Computed values

Task: estimate the PBEsol result for In2AlGaSb3As in Amm2.
Answer: formation enthalpy -0.12 eV/atom

Q: What does optB88-vdW give for AlB2-type HfB2 in P6/mmm?
A: The density of electronic states g(E) within roughly 0.2 eV on either side of the Fermi level is 0.097 states/eV per atom.

Q: What does LDA give for CaPb2Bi2 in P-3m1?
A: The density of electronic states g(E) within roughly 0.2 eV on either side of the Fermi level is 0.431 states/eV per atom.

Q: What does LDA give for IrNiCu in Fmm2?
A: The density of electronic states g(E) within roughly 0.2 eV on either side of the Fermi level is 1.376 states/eV per atom, the average Fermi velocity is 2.680 10⁵ m/s, the spin polarisation of the electronic states near the Fermi level is -21.62 % and the highest spin magnetic moment among all atomic sites is 0.470 Bohr magnetons.

Task: estimate the PBE result for Pb2GaNbO6 in P4/mmm (remark: doubtful: it includes the strain energy of another functional's geometry).
Answer: formation enthalpy -1.84 eV/atom

Task: estimate the PET-MAD-S 1.6 (machine-learned potential) result for AuCuSn2 in P-3m1 (+1.5% uniaxial strain along [1-100]).
Answer: volume per atom 20.8 Å^3/atom

Task: estimate the PBE result for BaAu4Sb2 in R-3m (on the lattice of BaAu4As2).
Answer: theoretical E_gap 0.00 eV

Task: estimate the PBEsol result for Sr2CaTi3O9 in P4/mmm (at 4.5 GPa).
Answer: lattice constant a 3.850 Å, lattice parameter c 11.54 Å, theoretical density 4.881 g/cm^3 and mean distance to the closest neighbouring atom 2.078 Å

Q: What does PBEsol give for ordered Al0.25Ga0.75P in P-43m?
A: The theoretical direct gap E_g,dir is 1.519 eV.

Task: estimate the PBE result for SiO2 in Fddd (+1% uniaxial strain along [100], other dimensions held).
Answer: hole effective mass (harmonic mean over directions) 2.323 m₀, energy relative to the unstrained structure 0.723 meV per atom and uniaxial stress (+ tensile, − compressive) 1.662 GPa

Q: What does PET-OMat-S (machine-learned potential) give for LaB6 in Pm-3m (+0.75% uniaxial strain along [001])?
A: The energy relative to the unstrained structure is 0.774 meV per atom and the uniaxial stress (+ tensile, − compressive) is 3.176 GPa.

Q: What does PBE give for Li2Au3F6 in C2/m?
A: The mean distance between the Au site and its first-shell neighbors is 2.150 Å.